Computed values

reduced-density amorphous InGaZnO4 (ρ = 5.24 g cm⁻³), O atom (neighbours Ga at 1.83 Å (which has 4 O), In at 1.99 Å (4 O), Zn at 2.04 Å (4 O); 2.85 Å from the defect) at an O vacancy (charge 0; the missing O was bonded to 2 In and 1 Zn; nearest metals In at 1.8 Å, Zn at 2.1 Å, In at 2.5 Å, Ga at 3.1 Å and Ga at 3.6 Å) | r²SCAN with a full core hole (remark: such values missed their lab check; a learned potential made the glass) | chemical shift of the O K absorption edge onset vs. the same atom with the defect absent -0.70 eV | ΔE_centroid (O K-edge XAS, relative to the same atom without the defect) -0.02 eV
the gas-phase reaction TiH(OMe)3 → Ti(OMe)3 + H | ωB97M-V//PBE0-D3(BJ) (remark: not checked against measurements) | free energy change ΔG for the reaction at 700 K, 1 bar 152 kJ/mol
conversion of adsorbed BH3 to adsorbed BH2 plus adsorbed hydrogen on Ir(211) covered beforehand by 1.6 hfac per nm², 1.82 nm² cell, hfac: hexafluoroacetylacetonate | optB88-vdW//rev-vdW-DF2 (remark: the same calculation in rev-vdW-DF2 missed its lab check on clean surfaces' barriers; no saddle, as the path falls straight to the products; a reactant or product has no intact minimum; further bonds break past the saddle) | apparent activation energy along the proposed path, relative to the reactant in the gas phase -2.40 eV
non-crystalline Ga2O3, Ga atom (with a share of the trapped electrons; neighbours O at 1.88, 1.90 and 1.94 Å; nearest metal Ga at 2.37 Å; 1.02 Å from the defect) at an O vacancy with one H 3.0 Å away (charge -1; as H on metal; the missing O was bonded to 3 Ga; the metals nearest to the vacant site are Ga at 1.0 Å, Ga at 1.8 Å, Ga at 2.5 Å, Ga at 3.0 Å and Ga at 3.2 Å) | HSE06 on r²SCAN geometries (remark: such values missed their lab check; a learned potential made the glass; metals trap two of the electrons; includes a lasting rearrangement of the glass) | C_Q (e²qQ/h) of ⁷¹Ga -26.0 MHz | quadrupolar asymmetry 0.73